Simulation summary

compound  symmetry  system  functional  result
orthorhombic Ba$_{2}$MgIr$_{2}$Ga  Ibam, No. 72  -  DFT (r2SCAN)  absorption cross section per unit volume of a small sphere in water from 400 to 700 nm 15 μm²/μm³; absorption cross section per unit volume of a small sphere in water from 700 to 1350 nm 5.3 μm²/μm³
CsTl(HF2)2  I422  -  DFT (r2SCAN)  number of 1s electrons per hydrogen atom in filled states 0.3; VBM-referenced center of mass of the occupied H 1s partial DOS -5.88 eV; number of 2p electrons per fluorine atom in filled states 5.7; VBM-referenced center of mass of the occupied F 2p partial DOS -2.18 eV
rhombohedral RhPt$_{2}$Ge$_{4}$  R$\bar{3}$m, No. 166  -  DFT (r2SCAN)  hyperbolic spectral bandwidth Δ(ħω) 0.00 eV; average imaginary part of the interband relative permittivity (800–2500 nm) 33
C4H2N5O6Rb  Pc  -  r2SCAN+rVV10  band-gap shift per unit pressure -34.3 meV/GPa; computed volume deformation potential of the band gap a$_{V}$ 0.72 eV; computed dE_g^dir/d ln V 0.81 eV; bulk modulus 20.9 GPa
cubic ZrCo$_{4}$Au  F$\bar{4}$3m, No. 216  -  DFT (r2SCAN)  mean Bader basin volume V$_{Bader}$ of Zr 12.8 Å^3; mean Bader basin volume V$_{Bader}$ of Co 12.1 Å^3; mean Bader basin volume V$_{Bader}$ of Au 19.6 Å^3
TbBO3  Ama2  -  DFT (r2SCAN)  m$_{e}$*[010] 0.41 m_e; effective mass of electrons along the crystallographic c axis 0.60 m_e; electron effective mass along a 0.71 m_e
La4O3N2  C2/m  -  DFT (r2SCAN)  energy spacing of the two uppermost valence bands 0.06 eV
FePt3Sb8  P2/m  121Sb Mössbauer spectrum  DFT (r2SCAN)  average Mössbauer isomer shift (IS) referenced to InSb -0.28 mm/s